Task: estimate the hybrid DFT (HSE06) result for Pb substituting for Bi in Sr5Bi3 in P63/mcm (1 in 12).
Answer: substitution energy 0.93 eV

Task: estimate the r2SCAN+rVV10 result for a germanium-on-phosphorus substitution (site 1 of 3) in In6N2P3As in P3m1, no. 156 (site fraction 1/9).
Answer: calculated gap between filled and empty levels 0.000 eV

Q: What does hybrid DFT (HSE06) give for a neutral missing silicon atom (site 2 of 2) in Sn5Ge5Si2 in Cm, no. 8 (36-atom cell, μi = μi(pure element)) (remark: doubtful: it includes the strain energy of another functional's geometry)?
A: The formation energy is 1.33 eV.

Q: What does hybrid DFT (HSE06) give for Ta3NbO10 in Pm?
A: The calculated band gap is 4.27 eV.

Q: What does DFT (r2SCAN) give for a neutral missing phosphorus atom in CuSrP in P-6m2, no. 187 (24-atom cell, μi = μi(pure element))?
A: The formation energy is 3.77 eV.

Task: estimate the HSE06+D3(BJ) result for TaBSe in R-3m, no. 166 (remark: doubtful: it includes the strain energy of another functional's geometry).
Answer: formation energy -0.95 eV per atom

Task: estimate the OFR2 result for Y6SbP2S3 in P-1, no. 2.
Answer: density of states within about 0.4 eV of the Fermi level 0.324 states/eV per atom

In experiments on TaB2 (P6/mmm), the work function is 4.06 eV (extrapolated to 0 K from linear high-temperature dependence).
Task: estimate the HISS result for a (100) slab of tantalum diboride in I41/amd, no. 141 (9.5-Å-thick slab).
Answer: work function 5.14 eV

Q: What does hybrid DFT (HSE06) give for MgCd4Zn3S8 in Cm?
A: The formation energy is -0.94 eV per atom.

Q: What does DFT-PBEsol give for a (001) slab of Au2Ni4Si7 (roughly 8 Å in thickness, outermost Ni sites occupied by Pt)?
A: The work function is 5.13 eV.

Task: estimate the mBEEF result for a neutral krypton interstitial in InAu4 in C2/m, no. 12 (supercell of 30 atoms, under indium-rich conditions) (remark: doubtful: it includes the strain energy of another functional's geometry).
Answer: formation energy 4.80 eV

Q: What does DFT-PBEsol give for Bi2YbO4I in P4/mmm, no. 123 (remark: doubtful: two programs disagree under PBEsol)?
A: The density of states within about 0.4 eV of the Fermi level is 1.978 states/eV per atom.